Simulation summary

With PBEsol, we obtain for rhombohedral KCN (R3m) (at a pressure of 5 GPa) a cell volume per atom of 15.8 Å³/atom.